DFT results

We ran PBEsol ΔSCF on HSE06 geometries on a Si atom (bonded to 4 O at 1.59 to 1.61 Å; 6.1 Å into the amorphous SiO2 from the interface) in a stack of SiO2 on Si(001) (model 3) (remark: atoms' shifts narrowly missed their lab check; one small model of the interface; the frozen core made Si's shifts 12% too large in test molecules; includes this model's interface dipole) and found that its core-level Si 2p binding-energy shift (relative to the mean line inside the Si) is 3.78 eV, its initial-state part of the Si 2p shift (relative to the mean line inside the Si) is 1.35 eV and its final-state (screening) part of the Si 2p shift (relative to the mean line inside the Si) is 2.43 eV.